Computed values

| Compound | Symmetry | experiment | Functional | Computed VBM–CBM gap [eV] |
|---|---|---|---|---|
| tetragonal Ba-Pt-Bi compound BaPtBi3 | I4mm, #107 | - | PBEsol | 0.00 |
| orthorhombic sodium titanium arsenide Na2TiAs2 | Ibam, #72 | - | HSE06 | 0.71 |
| tetragonal ThZnPN | P4/nmm, #129 | - | HSE06 | 1.10 |
| orthorhombic RaNbO3F | Cmc21, #36 | - | HSE06 | 5.36 |
| rhombohedral Rb2Th2P3F | R-3m, #166 | - | r2SCAN | 1.29 |
| orthorhombic SrBiO2Br | Cmcm, #63 | - | DD-r2SCANH with spin-orbit coupling | 5.04 |
| RhGeSi2As3 | P1 | - | HSE06 | 1.06 |
| chalcopyrite AgInS2 | I-42d | band gap 1.87 eV (chalcopyrite, 300 K) | r2SCAN | 0.77 |
| Cs2MoS4 | Pnma | - | DD-r2SCANH with spin-orbit coupling | 3.41 |
| B4N3F3 | P-62m | - | HSE06 | 5.85 |
| orthorhombic Ca-Ag compound Ca2Ag | Pnma, #62 | - | r2SCAN+rVV10 | 0.00 |
| monoclinic potassium fluoroselenite | P21/m, #11 | - | r2SCAN+rVV10 | 3.75 |